DFT results

Compound; Symmetry; Case; Method; Remark; Result
SrRuPF; P4/nmm; -; DFT-LDA; -; density of states within about 0.2 eV of the Fermi level 0.296 states/eV per atom
ordered In0.5Ga0.5As; R-3m; (11-20) surface, 7.7 Å film; r²SCAN+SOC; -; density of states within about 0.2 eV of the Fermi level 0.245 states/eV per atom
Ti2In3; P4/m; (100) surface, 10.1 Å film; HSE06 hybrid DFT; -; density of states within about 0.2 eV of the Fermi level 0.511 states/eV per atom
Fe4Pd4Ni; I4/mmm; -; HSE06 hybrid DFT; doubtful: the cells may be in different spin or electronic states, so their differences needn't come from the stated change; "density of states within about 0.2 eV of the Fermi level 0.282 states/eV per atom; spin polarisation near the Fermi level -27.28 %"
UPtGe; Imm2; (100) surface, 4.3 Å film; GGA-PBEsol; -; "density of states within about 0.2 eV of the Fermi level 2.470 states/eV per atom; spin polarisation near the Fermi level 55.92 %; largest spin moment on one atom 2.024 μB"
Pd2Zn5; P4/mbm; (100) surface, 4.4 Å film; HSE06 hybrid DFT; -; density of states within about 0.2 eV of the Fermi level 0.308 states/eV per atom
Ta3WMn2; -; slab cut parallel to the (101) plane, about 12 Å thick ({310} on the underlying cubic axes), with Co for the outermost Mn; HISS; doubtful: a missing or small moment may come from starting with too little spin, or none; density of states within about 0.2 eV of the Fermi level 0.512 states/eV per atom
Mn3Ga; P6_3/mmc; (10-10) surface, 13.2 Å film; HSE12s; not the ground state; "density of states within about 0.2 eV of the Fermi level 0.428 states/eV per atom; spin polarisation near the Fermi level -38.89 %; largest spin moment on one atom 4.122 μB"
ScPd4Ga2Al; R-3m; (10-10) surface, 6.3 Å film; HSE12; -; density of states within about 0.2 eV of the Fermi level 0.336 states/eV per atom
Zr2ZnIn; Pmmm; -; WC; -; "density of states within about 0.2 eV of the Fermi level 0.740 states/eV per atom; mean Fermi velocity 3.581 10⁵ m/s"
Sc2Sb; P4/nmm; (101) surface, 14.7 Å film; HSE06 hybrid DFT; -; density of states within about 0.2 eV of the Fermi level 0.717 states/eV per atom
Fe4CoAl2; R-3m; (0001) surface, 17.3 Å film; DFT-LDA; -; "density of states within about 0.2 eV of the Fermi level 0.804 states/eV per atom; spin polarisation near the Fermi level 23.11 %; largest spin moment on one atom 2.447 μB"
Al4Si; I4/m; (110) surface, 13.2 Å film; GGA-PBEsol; -; density of states within about 0.2 eV of the Fermi level 0.411 states/eV per atom
FeNi2; P-62m; (10-10) surface, 17.6 Å film; GGA-PBEsol; -; "density of states within about 0.2 eV of the Fermi level 0.974 states/eV per atom; spin polarisation near the Fermi level -61.26 %; largest spin moment on one atom 2.851 μB"
Hf4S; P2/c; -; rMS-RPBEl; -; density of states within about 0.2 eV of the Fermi level 0.540 states/eV per atom
K2NiF4-type Sr2VO4; -; (100) surface, 5.7 Å film; HSE12s; -; "density of states within about 0.2 eV of the Fermi level 0.065 states/eV per atom; spin polarisation near the Fermi level 100 %; largest spin moment on one atom 1.265 μB"
YbCu2Si2; I4/mmm; (100) surface, 7.8 Å film; DFT-LDA; -; density of states within about 0.2 eV of the Fermi level 0.355 states/eV per atom
Heusler ScPd2Sn; -; (110) surface, 6.9 Å film; HSE06 hybrid DFT; -; density of states within about 0.2 eV of the Fermi level 0.330 states/eV per atom
Fe8N; -; (101) film, about 8 Å thick, with Al for the outermost Fe; GGA-PBEsol; -; "density of states within about 0.2 eV of the Fermi level 0.794 states/eV per atom; spin polarisation near the Fermi level -6.07 %; largest spin moment on one atom 2.830 μB"
In3SbTe2; Immm; -; GGA-PBEsol; -; density of states within about 0.2 eV of the Fermi level 0.295 states/eV per atom
PtNi8; I4/mmm; -; HSEsol; -; "density of states within about 0.2 eV of the Fermi level 0.355 states/eV per atom; spin polarisation near the Fermi level -38.57 %; largest spin moment on one atom 1.059 μB"
ZrIrCoZn; F-43m; (110) surface, 8.7 Å film; GGA-PBEsol; -; density of states within about 0.2 eV of the Fermi level 0.639 states/eV per atom
ordered Mg0.2Zn0.8Zr; P4/mmm; (110) surface, 9.4 Å film; HSE06 hybrid DFT; -; density of states within about 0.2 eV of the Fermi level 0.617 states/eV per atom
MoCo2; P6_3/mmc; (10-10) surface, 8.0 Å film; MS1; -; "density of states within about 0.2 eV of the Fermi level 0.967 states/eV per atom; spin polarisation near the Fermi level -13.65 %; largest spin moment on one atom 1.748 μB"